isolated F adatom on Ir(100)
functional: r2SCAN+rVV10
shortest interatomic distance to Ir at the equilibrium adsorption site (lowest in energy): 2.10 Å
adatom height at the lowest-energy site, relative to the outermost atom of the clean surface: 1.59 Å
net Bader charge at the lowest-energy adsorption site: -0.61 e
abs(μ_spin) on the adatom (Hirshfeld, lowest site): 0.00 Bohr magnetons